Calculated properties

ωB97M-V/C-PCM//B3LYP-D4 run on aqueous oxidation of the Si-H bond of Si(CH3)3-H (a cluster model of hydrogen-rich SiC or SiCO) by HO2⁻, 3 further explicit waters, etchant at 1 mol/L, multistep oxidation (remark: this method missed its lab check) finished: Gibbs energy barrier at 25 °C (largest rise from the reactants or any minimum reached first) = 104.6 kJ/mol, log10 of the Eyring rate per bond in s⁻¹ (25 °C, 1 mol/L of etchant) = -5.5
LAK ΔSCF on r2SCAN geometries run on a-InGaZnO (In:Ga:Zn = 1:4:1), nearest metal to an H on metal at interstitial H (charge -1) (remark: not checked against measurements; a learned potential made the glass; some sites include a lasting rearrangement of the glass; most sites probably have a lower form) finished: scatter (1σ) of the core-level Ga 2p binding-energy shift (over 21 sites where that is Ga) = 0.27 eV, scatter (1σ) of the core-level In 3d binding-energy shift (over 6 sites where that is In) = 0.28 eV, scatter (1σ) of the core-level Zn 2p binding-energy shift (over 5 sites where that is Zn) = 0.34 eV
PBEsol run on Zn substituting for Al at the (211) twin boundary in θ-CuAl2, one solute atom per 0.74 nm² (remark: not checked against measurements) finished: Rice-Wang change in the work of separation per solute atom (negative if embrittling) (solute at its most stable site on either fracture surface) = -0.18 eV
DD-PBE0 on HSE06 geometries run on 4H-silicon carbide, Ru_Si center, 4H polytype, charge +1, spin 1/2, on the hexagonal site of Si, about C1 symmetry, nucleus: Si with 4 C at 1.88 to 1.91 Å, 3.11 Å from the atom with the most spin (remark: sensitive to the k-mesh; the isotropic part lacks core polarization) finished: isotropic ²⁹Si hyperfine coupling a = -23.2 MHz, axial ²⁹Si hyperfine coupling b (A∥ = a + 2b) = -4.30 MHz
HSE06 run on polar orthorhombic (Pca21) HfO2 with Y on 6.25% of the cation sites and Mo on 3.12% of the cation sites, stress-free, one quasi-random Hf29Y2MoO64 cell, single domain, axis 1 the long one and 3 along the polarization as counted from fluorite (remark: not checked against measurements) finished: elastic constant C11 = 321 GPa, elastic constant C22 = 393 GPa, elastic constant C33 = 394 GPa, elastic constant C23 = 122 GPa, elastic constant C13 = 89 GPa, elastic constant C12 = 117 GPa
PBEsol on r2SCAN geometries run on additional lanthanum atom in the amorphous Ir45Ta55 matrix, relaxed from the largest voids, mean over sites (remark: the same calculation in r2SCAN missed its lab check; a learned potential made the glass; other atoms move most in some hops; some hops end in hardly any well; single hops understate the barrier to diffusion) finished: barrier of the easiest single hop = 2.33 eV
optB88-vdW//rev-vdW-DF2 run on CH3OH* → CH3O* + H* step on Al-terminated D0₂₃-ZrAl3(110) (remark: the same calculation in rev-vdW-DF2 missed its lab check) finished: activation barrier from the adsorbed reactant = 0.41 eV, energy of the transition state relative to the gas-phase reactant = -0.40 eV
PBEsol on HSE06 geometries run on monoclinic zirconia, Au_Zr center, charge 0, spin 1/2, about C1 symmetry, nucleus: Zr with 7 O at 2.08 to 2.18 Å, 2.08 Å from the atom with the most spin (remark: this charge is never the stable one; the isotropic part lacks core polarization) finished: axial ⁹¹Zr hyperfine coupling b (A∥ = a + 2b) = -0.42 MHz
ωB97M-V/SMD//B3LYP-D4 run on Ge-Ge bond cleavage in Ge(GeH3)(OH)2-GeH3 (a cluster model of germanium) by OH⁻ in aqueous solution, 6 further explicit waters, etchant at 1 mol/L, associative path (remark: this method missed its lab check; the change with temperature is unreliable; ωB97M-V's barriers for Ge and SiGe are far above those from measured etch rates) finished: Gibbs energy barrier at 80 °C (largest rise from the reactants or any minimum reached first) = 76.6 kJ/mol, log10 of the Eyring rate per bond in s⁻¹ (80 °C, 1 mol/L of etchant) = 1.5
PBEsol run on β-Si3N4(0001) with 6.0 OH and 6.0 NH per nm², band of the bend of NH bonded to two Si (the higher in wavenumber of 2 such; 2 modes per cell) at the reacting site before the step O-H* + HfCl4 → O-HfCl3* + HCl, 1.5 nm² cell (remark: such values missed their lab check in r2SCAN+rVV10) finished: harmonic wavenumber (intensity-weighted mean) = 1166 cm-1
r2SCAN run on ruthenium monosilicide (Pm-3m, #221), one added atom of zinc, having taken the site of one Si, which it pushed off finished: magnetic moment of Zn = 0 μB, relaxation volume = 25.0 Å³, shortest Zn-Ru distance = 2.61 Å, shortest Zn-Si distance = 2.66 Å
PBEsol run on amorphous-phase Ti60Al15N25, melt-quenched (remark: a learned potential made the glass) finished: typical distance from Al to the nearest Al = 2.68 Å, typical distance from Al to the nearest N = 3.18 Å, typical distance from Al to the nearest Ti = 2.65 Å, typical distance from N to the nearest N = 2.78 Å, typical distance from N to the nearest Ti = 2.00 Å, typical distance from Ti to the nearest Ti = 2.70 Å
r2SCAN on HSE06 geometries run on rutile germanium dioxide (P42/mnm, #136), Al_Ge–Al_Ge center, charge -1, spin 1/2, about Cs symmetry, nucleus: O with 2 Ge at 1.86 to 1.87 Å and 1 Al at 1.87 Å, 2.65 Å from the atom with the most spin, mean of 2 alike (remark: in a test radical the isotropic part was over 25% off the all-electron value) finished: isotropic ¹⁷O hyperfine coupling a = -5.01 MHz, axial ¹⁷O hyperfine coupling b (A∥ = a + 2b) = -6.77 MHz
rev-vdW-DF2 run on Cl substituting for Si at the coincidence interface of tetragonal MoSi2(110) with two sheets of graphene, one solute atom per 0.71 nm², matched at 4:13 surface cells, rotated by 13.9°, graphene strained by 2.1% and 1.8% (remark: the same calculation in r2SCAN missed its lab check; an idealized interface, with no sites tried inside the graphene) finished: Rice-Wang change in the work of separation per solute atom (negative if embrittling) (solute on the MoSi2 fracture surface) = -1.00 eV
r2SCAN run on β-Ga2O3 (C2/m) containing Se_O defects at 6.3×10²⁰ cm⁻³ (1.11% of all O sites), periodic array of neutral dopants, site beside 3 Ga (1 of them tetrahedral), at the undoped r2SCAN lattice, no spin-orbit coupling (remark: not checked against measurements) finished: shift on doping of the lowest level into which the valence band edge splits = -0.037 eV, spectral weight of the lowest level into which the valence band edge splits = 73 %, shift on doping of the second-lowest level into which the valence band edge splits = 0.692 eV, spectral weight of the second-lowest level into which the valence band edge splits = 7 %
ωB97M-V/SMD//B3LYP-D4 run on cleavage of the Ge–O bond by HCl in water for the Ge(SiH3)3-OH cluster model of SiGe, 3 further explicit waters, etchant at 1 mol/L, its parts already together, associative path (remark: this method missed its lab check; no saddle was found, so a constrained structure stands in for it) finished: electronic energy of the second transition state relative to the separated reactants (Ge-O breaks) = -63.9 kJ/mol